Calculated properties

* Pnnm CaCl2(010) on P4/nmm BaHI(001): r²SCAN+rVV10 with HSE06 band edges VBO (CaCl$_{2}$ − BaHI) -2.47 eV, CBO (CaCl$_{2}$ − BaHI) 1.09 eV
* P63/mmc CuScO2(10-10) on Fdd2 PtF4(110): r²SCAN+rVV10 with HSE06 band edges VBO (CuScO$_{2}$ − PtF$_{4}$) 1.11 eV, CBO (CuScO$_{2}$ − PtF$_{4}$) 1.46 eV